Computed values

Task: estimate the r2SCAN+rVV10 result for a loss peak (mostly the O-H stretch of weakly hydrogen-bonded OH bonded to Si; the lower in wavenumber of 2 such) in the infrared difference spectrum (after less before, reacting groups only, field normal to the surface, 20 cm-1 line width) of the step O-HfBr3* + NH3 → O-HfBr2(NH2)* + HBr (earlier: HfBr4 binds at O-H and loses Br as HBr) on α-cristobalite SiO2(101) surface with 4.9 single silanol groups per nm² (1.6 nm² per periodic cell) (remark: such values missed their lab check in r2SCAN+rVV10; the product may have lower forms).
Answer: harmonic vibrational wavenumber ν̃ 3627 1/cm